- reaction Ti(N(CH3)2)(Cp)* → Ti(Cp)* + N(CH3)2* on N/Ti-terminated TiN(100): rev-vdW-DF2 (remark: the saddle has no imaginary mode on a rigid slab) Ti-N distance in the transition state (breaking bond) 4.26 Å, net Bader charge on the adsorbate in the transition state 0.05 e, zero-point correction to the forward barrier -0.04 eV
- reaction Ti(CH3NCH2)(N(CH3)2)3* → Ti(N(CH3)2)3* + CH3NCH2* on Si-terminated C49-TiSi2(021) (axes a < c < b): rev-vdW-DF2 (remark: the saddle has no imaginary mode on a rigid slab; the barrier may be too low, as DFT didn't follow the whole path) Ti-N distance in the transition state (breaking bond) 3.13 Å, net Bader charge on the adsorbate in the transition state -1.60 e, zero-point correction to the forward barrier -0.02 eV